First-principles data

crystal; space group; case; functional; remark; energy of substitution [eV]
Rb2Ag2ZrSe2Te2; C2; K substituting for Rb, 1 in 8; r²SCAN+D3(BJ); doubtful: it includes the strain energy of another functional's geometry; 0.1
orthorhombic TiGeO₄; Cmmm; Ga_Ge, 1 in 4; DFT (PBEsol); -; 1.2
rhombohedral MgHf₂C; R-3m; Si_C, 1 in 13; r²SCAN+SOC; doubtful: it includes the strain energy of another functional's geometry; 2.9
orthorhombic Ba₂AgZn₃Sb₄; C222; Sn_Sb (site 1 of 3), 1 in 12; HSE06 hybrid DFT; -; 0.2